scattering in proportion to the density of states in r2SCAN run on cubic ZnS, temperature: 900, doping: 20 finished: Seebeck coefficient with 10²⁰ electrons per cm³ at 900 K, with scattering in proportion to the density of states = -43 μV/K, Seebeck coefficient with 10²⁰ holes per cm³ at 900 K, with scattering in proportion to the density of states = 298 μV/K